Calculated properties

| formula | symmetry | method | remark | net magnetization [μB per atom] |
|---|---|---|---|---|
| CuTaO$_{3}$ | C2/m | r2SCAN meta-GGA | - | 0.00 |
| potassium difluoroiodate | Pca2$_{1}$ | r2SCAN meta-GGA | - | 0.00 |
| orthorhombic MgGeN2 | Pna21 | r2SCAN meta-GGA | - | 0.00 |
| La$_{3}$Nb$_{2}$N$_{6}$ | I4/mmm | r2SCAN meta-GGA | - | 0.00 |
| Cd3Se2S | P3m1 | r²SCAN+rVV10 | - | 0.00 |
| Ca$_{6}$MoO$_{8}$ | Fm$\bar{3}$m | r²SCAN+rVV10 | - | 0.00 |
| Sc$_{2}$Cr$_{2}$O$_{7}$ | C2/m | r²SCAN+U | - | 0.00 |
| Al$_{2}$SiTe | I$\bar{4}$2d | r2SCAN meta-GGA | - | 0.00 |
| Ag$_{2}$HgSiSe$_{4}$ | Pmn2$_{1}$ | HSE06 hybrid DFT | - | 0.00 |
| PbS$_{3}$ | P2$_{1}$/m | r²SCAN+rVV10 | - | 0.00 |
| Sr$_{3}$AsP$_{2}$ | P$\bar{6}$2m | r²SCAN+rVV10 | - | 0.00 |
| Tutton salt Cs$_{2}$Cu(SO$_{4}$)$_{2}$·6H$_{2}$O | - | r²SCAN+U+rVV10 | the magnetic order is undecided | 0.03 |
| Sr2(O2)F2 | C2/m | r²SCAN+rVV10 | - | 0.00 |
| GaV$_{2}$MoO$_{6}$ | R3 | r2SCAN meta-GGA | - | 0.00 |
| La$_{2}$PbH$_{2}$ | I4/mmm | r2SCAN meta-GGA | - | 0.00 |
| Mn3Fe5 | Cmmm | r2SCAN meta-GGA | - | 1.98 |